First-principles data

Calculations on Y4Se3 in R-3m with PET-OMAD-S (machine-learned potential) yield a cell volume per atom of 25 A^3/atom.